crystal & symmetry & theory & superconducting temperature by anisotropic Eliashberg theory in r2SCAN [K] \\
\hline
ScTiN2 & R-3m & anisotropic Eliashberg theory in r2SCAN & 2.1 \\
Ba$_3$Sn$_2$N$_2$ & P2$_1$/m & anisotropic Eliashberg theory in r2SCAN & 0.0 \\
W$_3$CoB$_3$ & Cmcm & anisotropic Eliashberg theory in r2SCAN & 0.2 \\
Sc$_4$Zn$_3$Ga & R-3m & anisotropic Eliashberg theory in r2SCAN & 0.0 \\
La2PSe & R-3m & anisotropic Eliashberg theory in r2SCAN & 0.0 \\
Sc$_3$SbS$_2$ & C2/c & anisotropic Eliashberg theory in r2SCAN & 2.0 \\
YAlC & Cmcm & anisotropic Eliashberg theory in r2SCAN & 0.0 \\
MgTi$_4$N$_5$ & I4/m & anisotropic Eliashberg theory in r2SCAN & 2.7 \\